AlPO4 (aluminium orthophosphate) (I4/m), compare: structure; LDA against the same structure relaxed again; LDA energy relative to the lower-energy structure reported for its trial: 267 meV per atom